First-principles data

Task: estimate the DFT (r2SCAN) result for Co2O(PO4) (space group I4_1/amd, tetragonal).
Answer: strain at the best match to Fe(001) that keeps its symmetry 7.5 %, smallest cell that fits Fe(001) within 2% 140 Å², strain at the best simple match to Fe(001) that keeps its symmetry 7.5 % and strain at the best simple match to Fe(001) 7.5 %

Q: What does DFT (r2SCAN) give for KCo2Se2 (space group I4/mmm)?
A: The strain at the best match to Fe(001) that keeps its symmetry is 6.6 %, the smallest cell that fits Fe(001) within 2% is 74 Å² and the strain at the best simple match to Fe(001) is 6.6 %.